First-principles data

Crystal, Symmetry, System, Theory, Result
rhombohedral La3Zn3SiGe2, "R32, no. 155", -, PBEsol, electronic DOS in a window of about ±0.4 eV centered on the Fermi energy 0.656 states/eV per atom; G_VRH 59.67 GPa; VRH-averaged elastic modulus E 143.2 GPa; highest Gamma-point phonon wavenumber of the calculated cell 325.1 cm^-1; ΔE_mix vs. P-6m2 LaZnSi and P-6m2 LaZnGe -0.590 meV atom⁻¹; VRH Poisson's ratio 0.200
As4Se3O4, Amm2, -, r²SCAN, electronic DOS in a window of about ±0.4 eV centered on the Fermi energy 0.073 states/eV per atom
cubic Cu-Au-In compound Cu3AuIn8, "Pm-3m, no. 221", -, r²SCAN, electronic DOS in a window of about ±0.4 eV centered on the Fermi energy 0.306 states/eV per atom; G_VRH 27.87 GPa; VRH-averaged elastic modulus E 73.85 GPa; highest Gamma-point phonon wavenumber of the calculated cell 168.6 cm^-1; VRH Poisson's ratio 0.325; polycrystalline longitudinal sound velocity 3.582 km/s
WTiMo2Te8, Pmm2, at 1 GPa, HSE06, electronic DOS in a window of about ±0.4 eV centered on the Fermi energy 0.289 states/eV per atom
orthorhombic Ta-V-Al compound TaVAl, "Imma, no. 74", -, optB86b-vdW, electronic DOS in a window of about ±0.4 eV centered on the Fermi energy 0.840 states/eV per atom
rhombohedral W-Fe compound W3Fe, "R-3m, no. 166", -, vdW-DF, electronic DOS in a window of about ±0.4 eV centered on the Fermi energy 0.677 states/eV per atom; highest spin magnetic moment among all atomic sites 2.028 μ_B
orthorhombic magnesium lanthanum nitride (MgLa2N2), "Fmmm, no. 69", -, LAK, electronic DOS in a window of about ±0.4 eV centered on the Fermi energy 0.319 states/eV per atom
orthorhombic SrNi2SiGe, "Fmm2, no. 42", -, optB86b-vdW, electronic DOS in a window of about ±0.4 eV centered on the Fermi energy 0.609 states/eV per atom